{"compound": "Ca2P2Se6", "space_group": "P2_1/c, no. 14", "method": "r2SCAN+rVV10", "computed Kane energy EP of the lowest direct interband transition [eV]": 0.25}